First-principles data

Crystal & Space group & Theory & Result \\
\hline
Fe$_{6}$Mn$_{2}$Ta & I4$_{1}$/amd, tetragonal & DFT-r2SCAN & energy lowering from the most stable collinear to a non-collinear spin structure 0.0 meV per magnetic atom; noncollinear stabilization energy with the crystal structure held fixed 0.0 meV per magnetic atom; E(lowest coplanar or collinear) − E(noncoplanar) 0.0 meV per magnetic atom; energy gain ΔE of the lowest spin order identified, collinear or noncollinear, vs. the candidate's own order 0.0 meV per magnetic atom; net magnetic moment per magnetic atom with unconstrained spin directions 2.43 μB; net magnetization μ₀M with unconstrained spin directions 1.97 T \\
Li4FeRh5O11 & P63/mmc & r2SCAN+U & energy lowering from the most stable collinear to a non-collinear spin structure 0.0 meV per magnetic atom; noncollinear stabilization energy with the crystal structure held fixed 0.0 meV per magnetic atom; E(lowest coplanar or collinear) − E(noncoplanar) 0.0 meV per magnetic atom; energy gain ΔE of the lowest spin order identified, collinear or noncollinear, vs. the candidate's own order 0.0 meV per magnetic atom; net magnetic moment per magnetic atom with unconstrained spin directions 0.00 μB; net magnetization μ₀M with unconstrained spin directions 0.00 T \\
Nb$_{2}$CrLi$_{2}$S$_{6}$ & P$\bar{3}$m1, trigonal & r2SCAN+rVV10 & energy lowering from the most stable collinear to a non-collinear spin structure 0.0 meV per magnetic atom; noncollinear stabilization energy with the crystal structure held fixed 4.7 meV per magnetic atom; E(lowest coplanar or collinear) − E(noncoplanar) 0.0 meV per magnetic atom; energy gain ΔE of the lowest spin order identified, collinear or noncollinear, vs. the candidate's own order 0.0 meV per magnetic atom; net magnetic moment per magnetic atom with unconstrained spin directions 0.00 μB; net magnetization μ₀M with unconstrained spin directions 0.00 T \\
CsBi5Fe6O17 & C2 & r2SCAN+rVV10 & energy lowering from the most stable collinear to a non-collinear spin structure 4.1 meV per magnetic atom; noncollinear stabilization energy with the crystal structure held fixed 2.9 meV per magnetic atom; E(lowest coplanar or collinear) − E(noncoplanar) 0.0 meV per magnetic atom; energy gain ΔE of the lowest spin order identified, collinear or noncollinear, vs. the candidate's own order 4.1 meV per magnetic atom; relative spin angle θ for the closest neighbors that are not collinear 157 degrees; net magnetic moment per magnetic atom with unconstrained spin directions 0.00 μB \\
Fe4Mo3O14 & P42/mcm & r2SCAN+U & energy lowering from the most stable collinear to a non-collinear spin structure 5.0 meV per magnetic atom; noncollinear stabilization energy with the crystal structure held fixed 7.2 meV per magnetic atom; E(lowest coplanar or collinear) − E(noncoplanar) 0.0 meV per magnetic atom; energy gain ΔE of the lowest spin order identified, collinear or noncollinear, vs. the candidate's own order 5.0 meV per magnetic atom; relative spin angle θ for the closest neighbors that are not collinear 107 degrees; net magnetic moment per magnetic atom with unconstrained spin directions 1.01 μB \\
L12 IrMn$_{3}$ & Pm$\bar{3}$m, cubic & DFT-r2SCAN & energy lowering from the most stable collinear to a non-collinear spin structure 66.2 meV per magnetic atom; noncollinear stabilization energy with the crystal structure held fixed 67.3 meV per magnetic atom; E(lowest coplanar or collinear) − E(noncoplanar) 0.0 meV per magnetic atom; energy gain ΔE of the lowest spin order identified, collinear or noncollinear, vs. the candidate's own order 66.2 meV per magnetic atom; relative spin angle θ for the closest neighbors that are not collinear 120 degrees; net magnetic moment per magnetic atom with unconstrained spin directions 0.00 μB \\
PdMn$_{3}$ & P6$_{3}$/mmc, hexagonal & DFT (LDA) & energy lowering from the most stable collinear to a non-collinear spin structure 45.4 meV per magnetic atom; noncollinear stabilization energy with the crystal structure held fixed 55.1 meV per magnetic atom; E(lowest coplanar or collinear) − E(noncoplanar) 0.0 meV per magnetic atom; energy gain ΔE of the lowest spin order identified, collinear or noncollinear, vs. the candidate's own order 45.4 meV per magnetic atom; relative spin angle θ for the closest neighbors that are not collinear 120 degrees; net magnetic moment per magnetic atom with unconstrained spin directions 0.00 μB \\
FeCsO$_{2}$ & P4$_{2}$/ncm, tetragonal & r2SCAN+U & energy lowering from the most stable collinear to a non-collinear spin structure 19.3 meV per magnetic atom; noncollinear stabilization energy with the crystal structure held fixed 15.7 meV per magnetic atom; E(lowest coplanar or collinear) − E(noncoplanar) 0.0 meV per magnetic atom; energy gain ΔE of the lowest spin order identified, collinear or noncollinear, vs. the candidate's own order 19.3 meV per magnetic atom; relative spin angle θ for the closest neighbors that are not collinear 135 degrees; net magnetic moment per magnetic atom with unconstrained spin directions 0.00 μB \\